Computed values

| Compound | Case | Method | Remark | Result |
|---|---|---|---|---|
| the gas-phase abstraction TaF5 + SiH3 → TaF4 + SiH3F | - | PBE0-D3(BJ)//ωB97X-D3(BJ) | the same calculation in ωB97M-V missed its lab check on transition metals' reaction enthalpies; strong spin-orbit coupling is left out | molar reaction enthalpy Δ_rH at T = 298 K -41.0 kJ mol⁻¹ |
| gas-phase reaction C6H5NH2 + SiH(OSiH3)3 → H2 + Si(OSiH3)3(NHC6H5) | second reactant: a molecular model of a hydride; surface modeled: silica | r²SCAN-D4//ωB97X-D3(BJ) | not checked against measurements | molar reaction enthalpy Δ_rH at T = 298 K -76.1 kJ mol⁻¹ |
| the gas-phase reaction Ir(Me-amd)(chd) + NH3 → Ir(NH2)(chd) + HMe-amd | Me-amd: N,N'-dimethylacetamidinato, chd: 1,3-cyclohexadiene | CCSD(T)//PBE0-D3(BJ) | not checked against measurements | ΔH(298 K) of reaction 90.6 kJ mol⁻¹ |
| gas-phase reaction Pb(OiPr)2 → Pb(OH)(OiPr) + propene | - | r²SCAN-D4//PBE0-D3(BJ) | not checked against measurements | ΔH(298 K) of reaction 63.5 kJ mol⁻¹ |